{"formula": "ZnGeCSe", "sg": "No. 24", "case": "under +3% of biaxial strain in the (100) plane (on the ordered crystal's own axes)", "xc": "DFT-PBEsol", "lattice constant a [Å]": 4.748, "lattice constant b [Å]": 5.256, "lattice constant c [Å]": 10.92}
{"formula": "Mo4Se5S3", "sg": "Cm", "case": "neutral S vacancy (site 3 of 3), 24-atom cell, from the pure elements", "xc": "DFT-r2SCAN", "remark": "doubtful: it includes the strain energy of another functional's geometry", "formation energy [eV]": 3.24}
{"formula": "Bi₂Te₂S", "case": "freestanding sheet", "xc": "DFT-PBE", "electron affinity [eV]": 4.84}
{"formula": "Nb-Ru-Co-Al compound NbRuCoAl", "sg": "No. 99", "case": "(110)-oriented surface, 8.7 Å film", "xc": "DFT-r2SCAN", "work function [eV]": 4.53}
{"formula": "MnFePdSi", "sg": "F-43m", "case": "(110) surface, 8.2 Å film", "xc": "RPBE", "remark": "doubtful: it includes the strain energy of another functional's geometry", "surface energy [J/m2]": 1.52}
{"formula": "VTaO4", "sg": "Cmmm", "case": "neutral V vacancy, 24-atom cell", "xc": "DFT-PBE", "mean outward shift of the defect site's first shell of neighbours [Å]": 0.169, "largest shift of a host atom [Å]": 0.305}
{"formula": "W₃MoSSe₇", "sg": "No. 156", "case": "rhenium on the tungsten site (Re(W)) (site 3 of 3), 1 in 9", "xc": "DFT (LDA)", "remark": "doubtful: it includes the strain energy of another functional's geometry", "substitution energy [eV]": 1.41}
{"formula": "HfNbCN", "sg": "No. 156", "xc": "MACE-MPA-0 (machine-learned potential)", "shear modulus (Hill average) [GPa]": 154.7, "Young's modulus (Hill average) [GPa]": 389.6, "elastic constant C11 [GPa]": 522.0, "elastic constant C12 [GPa]": 180.8, "elastic constant C13 [GPa]": 136.9, "elastic constant C33 [GPa]": 479.4}
{"formula": "zirconium hafnium oxide (ZrHfO₄)", "sg": "No. 115", "case": "tantalum on the hafnium site (Ta(Hf)), 1 in 4", "xc": "DFT-PBEsol", "lattice constant a [Å]": 3.577, "lattice constant c [Å]": 5.110, "mean distance from the doped site to its 4 nearest neighbours [Å]": 1.978, "change in volume per atom [%]": -0.433}
{"formula": "Al₅PAs₄", "sg": "No. 160", "case": "(112̄0)-oriented surface, 8.0 Å film", "xc": "HSEsol", "electron affinity [eV]": 4.10}
{"formula": "Pt-Ir-Au compound PtIr₂Au₃", "sg": "No. 99", "xc": "WC", "remark": "doubtful: it includes the strain energy of another functional's geometry", "formation energy [eV/atom]": 0.09}
{"formula": "calcium copper phosphide (CaCuP)", "sg": "No. 194", "case": "(112̄0)-oriented surface, 4.0 Å film", "xc": "DFT-r2SCAN", "electron affinity [eV]": 2.74}
{"formula": "niobium tungsten sulfide (NbWS₄)", "sg": "No. 8", "case": "freestanding sheet, 2 layers", "xc": "PBE+D3(BJ)", "work function [eV]": 5.88}
{"formula": "tetragonal HfO₂", "case": "(100)-oriented surface, 3.6 Å film", "xc": "rev-vdW-DF2", "remark": "doubtful: it includes the strain energy of another functional's geometry", "surface energy [J/m2]": 1.20}
{"formula": "potassium carbide (KC)", "sg": "No. 71", "case": "(100)-oriented surface, 9.3 Å film", "xc": "PBE+D3(BJ)", "ionization potential [eV]": 3.76}
{"formula": "WMoSi4", "sg": "P21/m", "case": "(010) surface, 4.5 Å film", "xc": "DFT-PBE", "work function [eV]": 4.30}